HSEsol gives a cadmium dopant on a silicon site in quartz (silica) (P3221, No. 154) (ground-state configuration in each charge state) (remark: a doubtful state; depends on the cell's size; not checked against measurements) a lowest eigenvalue of the elastic dipole tensor in charge state 0 (positive for lattice expansion) of -18.6 eV, a P2 (q = 0), elastic dipole tensor eigenvalue with P1 ≤ P2 ≤ P3 (positive for expansion) of 1.4 eV and a P1 in the 0 charge state (elastic dipole principal values ordered P1 ≥ P2 ≥ P3, positive for dilatation of the crystal) of 15.9 eV. RPBE predicts that Ag on Ti's site next to a vacancy of Ti in C54 TiSi2 (Fddd) (in the lowest form on its migration path) (remark: a rival form or path lies close; not checked against measurements) has a P_min, lowest principal value of the elastic dipole tensor Pij (P > 0 for expansion) of -4.2 eV, a second-largest principal component of the elastic dipole tensor (positive if the defect expands the lattice) of 2.2 eV and a highest principal component of the elastic dipole tensor, P_max (positive for expansion of the host) of 4.6 eV. hybrid DFT (HSE06) gives C on O's site next to F on O's site in HfZrO4 (Pc) (an ordered alloy, in its lowest form at each charge) (remark: not checked against measurements) a lowest principal value of the force dipole tensor at defect charge q = +1, Fermi level at the top of the valence band (positive when it dilates the crystal) of 4.1 eV, an intermediate principal value of the force dipole tensor (elastic dipole, positive for dilation of the crystal) in the +1 charge state, EF at the valence band top of 10.9 eV and a largest elastic dipole eigenvalue at charge +1, Fermi energy at the valence-band maximum (positive if the lattice expands) of 15.7 eV. DFT (r2SCAN) predicts that an interstitial arsenic atom in wurtzite beryllium oxide (P63mc, No. 186) (ground-state configuration along the migration path) (remark: a rival form or path lies close; not checked against measurements) has a lowest principal value of the force dipole tensor at defect charge q = -1, Fermi level at the top of the valence band (positive when it dilates the crystal) of 29.5 eV, an intermediate principal value of the force dipole tensor (elastic dipole, positive for dilation of the crystal) in the -1 charge state, EF at the valence band top of 44.3 eV and a largest elastic dipole eigenvalue at charge -1, Fermi energy at the valence-band maximum (positive if the lattice expands) of 46.5 eV.